formula  space group  theory  result
BaLiB3S6  Cc, #9  r2SCAN  lithium electric field gradient (Vzz) 0.043 ×10²¹ V/m²; Li quadrupolar asymmetry parameter ηQ 0.86; Li NQCC (absolute value) 0.042 MHz; Li NQR frequency ν_NQR (highest line) 0.023 MHz; barium electric field gradient (Vzz) -4.17 ×10²¹ V/m²; Ba quadrupolar asymmetry parameter ηQ 0.83
ZnRhY  Pnma, #62  r2SCAN  shear modulus μ 31.3 GPa; Young's modulus E 85.6 GPa; Poisson's ratio ν 0.37; ρ_calc 7.62 g/cm3; bulk modulus (K) 109 GPa; universal anisotropic index 0.76